{"formula": "monoclinic hafnium(IV) oxide", "sg": "P2_1/c, No. 14", "case": "Y_{Hf}–La_{Hf} center, charge -1, spin 1/2, about C1 symmetry, nucleus: Hf with 7 O at 2.04 to 2.22 Å, 3.0 Å from the atom with the most spin", "xc": "PBEsol on HSE06 geometries", "remark": "this charge is never the stable one; the isotropic part lacks core polarization", "A_iso(¹⁷⁷Hf) [MHz]": -6.02, "¹⁷⁷Hf anisotropic hyperfine parameter b (A∥ = a + 2b) [MHz]": -0.29}
{"formula": "hafnium zirconate", "sg": "Pc, No. 7", "case": "Y_{Zr}–F_{O} center, polar orthorhombic phase, Hf and Zr in alternate (001) planes, charge +1, spin 1/2, on the O site with 1 Hf and 2 Zr at a mean 2.11 Å, about C1 symmetry, nucleus: Hf with 7 O at 2.04 to 2.22 Å, 2.17 Å from the atom with the most spin", "xc": "r2SCAN on HSE06 geometries", "remark": "a lower, rearranged state exists; the isotropic part lacks core polarization", "A_iso(¹⁷⁷Hf) [MHz]": -19.1, "¹⁷⁷Hf anisotropic hyperfine parameter b (A∥ = a + 2b) [MHz]": -0.59}